bare Cu(111), surface Cu atom (bonded to 9 Cu, and to O of the adsorbate; level with the adsorbate-free surface's top heavy atom; one of 3 alike) beside intact adsorbed OH, coverage 1.14 per nm² | r²SCAN+rVV10 | shortest bond length Cu-Cu: 2.46 Å | longest bond length Cu-Cu: 2.68 Å | bond length Cu-O (to the adsorbate): 2.00 Å